When CsScSSe in R3m is calculated with SCAN+rVV10, the heat of formation is -1.93 eV atom⁻¹.
Experiment gives CoPt (CuAuI type, P4/mmm) an ordered moment of 1.6 μB (for Co, atomically ordered). We ran GGA-PBEsol on CoPt in P4/nmm and found that its second-order elastic constant C12 is 129.2 GPa, its second-order elastic constant C13 is 198.2 GPa, its second-order elastic constant C33 is 340.8 GPa, its second-order elastic constant C44 is 134.1 GPa, its largest single-site spin moment (m_max) is 1.805 μ_B and its μ_orb of the most magnetic element is 0.055 μ_B.
When ScTiP2 in P4/mmm is calculated with PET-OMAD-S (machine-learned potential) (remark: without LO-TO splitting), the top zone-centre optical mode is 414 cm⁻¹.
We ran PET-MAD-S 1.6 (machine-learned potential) on CdTiSO6 in P-31c and found that its lowest optical phonon frequency at Γ (imaginary shown as negative) is 89.33 cm⁻¹.
We ran HSE06 on BaCa5ZrO8 in Immm (lattice fixed to that of BaSr5ZrO8) and found that its calculated smallest valence-to-conduction band gap at the same k-point is 4.663 eV.
When RbK2Cu3As2 in R-3m is calculated with PET-MAD-S 1.6 (machine-learned potential), the heat of formation is -0.40 eV atom⁻¹.
When AcLaTl2Te3Se in C2/m (+0.5% (001) biaxial strain) is calculated with HSE06, the volume per atom is 38.5 Å³/atom.
We ran vdW-DF-C09 on BaPbAl4Se4Te4 in C222 and found that its directionally averaged hole effective mass (harmonic mean) is 0.468 m0.